Simulation summary

Calculations on TiGeO$_4$ (space group Cmmm, #65) with r2SCAN yield an electron polaron level below the CBM of 0.61 eV and a stabilization energy due to electron self-trapping of 0.02 eV.
With r2SCAN, we obtain for trirutile Li$_2$GeF$_6$ an electron polaron level below the CBM of 4.27 eV, a stabilization energy due to electron self-trapping of 1.80 eV and a self-trapping energy E$_{ST}$ of an electron polaron on a metal or metalloid atom of 1.80 eV.
Calculations on CaMgTi$_2$O$_6$ (space group R3, #146) with r2SCAN yield an electron polaron level below the CBM of 1.67 eV, a stabilization energy due to electron self-trapping of 0.66 eV and a self-trapping energy E$_{ST}$ of an electron polaron on a metal or metalloid atom of 0.66 eV.
With r2SCAN, we obtain for orthorhombic Sc$_2$W$_3$O$_{12}$ an electron polaron level below the CBM of 1.84 eV, a stabilization energy due to electron self-trapping of 0.54 eV and an E$_{CBM}$ − E$_{level}$ for an electron self-trapped on tungsten of 1.84 eV.
With r2SCAN, we obtain for Mg$_3$V$_2$O$_8$ (space group Cmce, #64) an electron polaron level below the CBM of 1.73 eV, a stabilization energy due to electron self-trapping of 0.79 eV and a self-trapping energy E$_{ST}$ of an electron polaron on a metal or metalloid atom of 0.79 eV.
Calculations on Na2UTiO6 (space group R3) with r2SCAN yield an electron polaron level below the CBM of 1.66 eV and a stabilization energy due to electron self-trapping of 0.84 eV.
Calculations on La$_4$Ti$_5$Te$_3$O$_{24}$ (space group P1, #1) with r2SCAN yield an electron polaron level below the CBM of 2.14 eV and a stabilization energy due to electron self-trapping of 0.74 eV.
With r2SCAN, we obtain for TaBO$_4$ (space group I4$_1$/amd, #141) an electron polaron level below the CBM of 0.87 eV and a stabilization energy due to electron self-trapping of 0.31 eV.
With r2SCAN, we obtain for Li$_2$Ta$_4$O$_{11}$ (space group R$\bar{3}$c, #167) an electron polaron level below the CBM of 0.88 eV and a stabilization energy due to electron self-trapping of 0.08 eV.
With r2SCAN, we obtain for Bi$_2$(SeO$_3$)$_3$ (space group P2$_1$/c, #14) an electron polaron level below the CBM of 3.31 eV, a stabilization energy due to electron self-trapping of 1.31 eV and a self-trapping energy E$_{ST}$ of an electron polaron on a metal or metalloid atom of 0.00 eV.
Calculations on MgAu2(SO4)4 (space group Fdd2) with r2SCAN yield an electron polaron level below the CBM of 1.71 eV, a stabilization energy due to electron self-trapping of 0.90 eV and an E$_{CBM}$ − E$_{level}$ for an electron self-trapped on gold of 1.71 eV.
With r2SCAN, we obtain for BiTiNbO6 (space group P1) an electron polaron level below the CBM of 0.94 eV, a stabilization energy due to electron self-trapping of 0.34 eV and an E$_{CBM}$ − E$_{level}$ for an electron self-trapped on titanium of 0.00 eV.